First-principles data

formula  space group  system  functional  remark  result
2H-carborundum  P6_3mc  neutral C monovacancy (V_C), 36-atom supercell, Si-rich conditions  PET-OMat-S (machine-learned potential)  -  formation energy 3.3 eV
wurtzite MgTe  P63mc  (10-10) surface, 7.9 Å film  DFT (PBEsol)  -  EA 3.4 eV
copper  -  -  DFT (PBE)  -  electronic DOS in a window of about ±0.2 eV centered on the Fermi energy 0.300 states/eV per atom; mean Fermi speed 10.88 10⁵ m/s
TiFeB2  Pmn21  (100) surface, 9.1 Å film  r2SCAN meta-GGA  not the ground state  calculated E_g 0.0 eV
(110) Na2BrCl surface  P4/mmm  5.8 Å thick layer  PBE+D3(BJ)  -  EA 2.0 eV
H16As3PF4  Cm  -  DFT-LDA  -  CBM effective mass 0.60 m₀
CdSiBi2  I-42d  -  DFT (PBEsol)  -  V/N 33 Å³/atom
(11-20) Li5TlIn surface  R3m  9.1 Å thick layer  DFT-LDA  doubtful  electronic DOS in a window of about ±0.2 eV centered on the Fermi energy 0.347 states/eV per atom
corundum (aluminium oxide)  -  (0001)-oriented surface, 6.5 Å thick layer  r2SCAN+D4  -  ionization potential 7.5 eV
(11-20) CoCu surface  P-6m2  8.7 Å thick layer  DFT (PBE)  -  net magnetic moment μ 0.8 μ_B/atom
K2BiPb3  R-3m  -  vdW-DF-cx  -  V/N 35 Å³/atom
AuIn2AgSn  Amm2  -  DFT (PBEsol)  -  ρ 10.04 g/cm3; average distance from each atom to its closest neighbor 2.979 Å; unit-cell edge length a 4.453 Å; b lattice parameter 4.575 Å; lattice constant c 21.21 Å; mean Sn–neighbor distance (12 nearest neighbors) 3.109 Å
Ga2Al3P2As3  Cm  (010) surface, 7.9 Å film  SCAN  -  ionization potential 5.6 eV
LiH2OBr  Cmcm  substitutional Te on the Br site (Te_Br), Te doping level: 25%  HSE06 hybrid DFT  doubtful  total spin magnetic moment of the cell 0.035 Bohr magnetons; highest spin magnetic moment among all atomic sites 0.003 Bohr magnetons
Ta3NbO10  Pm  -  r2SCAN meta-GGA  -  V/N 17 Å³/atom
ilmenite LN  -  neutral Nb monovacancy (V_Nb), supercell size: 40 atoms, reference: pure elements  r2SCAN meta-GGA  doubtful: it includes the strain energy of another functional's geometry  formation energy 16.3 eV